tetragonal AgRh2Hf (P4/mmm) / r²SCAN / zz component of the Hf electric-field-gradient tensor in its principal axis system: -4.48 ×10²¹ V/m² / EFG asymmetry parameter η at the Hf site: 0.00 / magnitude of e²qQ/h at the Hf site: 365 MHz / Hf NQR frequency ν_NQR (highest line): 78.2 MHz / zz component of the Rh electric-field-gradient tensor in its principal axis system: -6.49 ×10²¹ V/m² / EFG asymmetry parameter η at the Rh site: 0.33
orthorhombic NbAm2InO7 (Imma) / r²SCAN / zz component of the In electric-field-gradient tensor in its principal axis system: 11.6 ×10²¹ V/m² / EFG asymmetry parameter η at the In site: 0.68 / magnitude of e²qQ/h at the In site: 217 MHz / In NQR frequency ν_NQR (highest line): 34.8 MHz / zz component of the Nb electric-field-gradient tensor in its principal axis system: 11.1 ×10²¹ V/m² / EFG asymmetry parameter η at the Nb site: 0.36